Simulation summary

* Mo(110) (clean surface), Mo(CO)6 adsorbed on a full inhibitor layer of butyl(dimethylamino)dimethylsilane (bound by SiMe2(nBu)(NMe2) → SiC8H20N* + ½ H2; 2.0 per nm²), A = 1.54 nm² per cell: optB88-vdW//r²SCAN+rVV10 (remark: not checked against measurements) molecular adsorption energy (negative if bound) -0.68 eV
* amorphous Si₃N₄ film surface with NH₂ and NH site densities of 4.3 and 4.3 nm⁻², respectively, MoO2Cl2 adsorbed on a full inhibitor layer of HCOOH (bound by HCOOH + NH2* → CHO2* + NH3; 4.3 per nm²), A = 1.16 nm² per cell: rev-vdW-DF2//r²SCAN+rVV10 (remark: not checked against measurements; one patch of a glass that a learned potential made; the slab has a lower form) molecular adsorption energy (negative if bound) -0.75 eV
* α-cristobalite SiO2(101) with 4.9 NH2 per nm², HfCl4 adsorbed, 1.63 nm² cell: rev-vdW-DF2//r²SCAN+rVV10 (remark: not checked against measurements; the slab has a lower form; the surface is metastable, as it has a lower form) molecular adsorption energy (negative if bound) -1.43 eV
* pristine TiN(100), MoCl5 adsorbed on a full inhibitor layer of butanethiol (bound by BuSH → C4H9S* + ½ H2; 5.6 per nm²), A = 1.78 nm² per cell: rev-vdW-DF2//r²SCAN+rVV10 (remark: not checked against measurements; the adsorbed precursor is ionized, so this holds only at about one per cell; the reference layer relaxed to a lower form) molecular adsorption energy (negative if bound) -0.77 eV
* amorphous Al₂O₃ with 7.2 OH/nm², MoO2Cl2 adsorbed on a full inhibitor layer of benzotriazole (bound by benzotriazole + OH* → C6H4N3* + H2O; 3.6 per nm²), less one molecule per cell,, A = 1.11 nm² per cell: HSE06-D3(BJ)//r²SCAN+rVV10 (remark: not checked against measurements; includes a rearrangement of the surface; one patch of a glass that a learned potential made; the slab has a lower form) molecular adsorption energy (negative if bound) -1.39 eV
* hydroxylated monoclinic ZrO₂(1̄11) with 4.5 bridging OH nm⁻², MoO2Cl2 adsorbed, A = 1.33 nm² per cell: ωB97M-V//r²SCAN+rVV10 (remark: not checked against measurements; includes a rearrangement of the surface) molecular adsorption energy (negative if bound) -2.69 eV
* Cu(111) (clean surface), RuO4 adsorbed on a full inhibitor layer of hexanethiol (bound by HexSH → C6H13S* + ½ H2; 6.1 per nm²), less one molecule per cell,, A = 1.48 nm² per cell: rev-vdW-DF2//r²SCAN+rVV10 (remark: not checked against measurements) molecular adsorption energy (negative if bound) -2.33 eV
* Ru(0001) (clean surface), hexamethyldisilazane adsorbed, A = 1.01 nm² per cell: r²SCAN+rVV10 molecular adsorption energy (negative if bound) -1.06 eV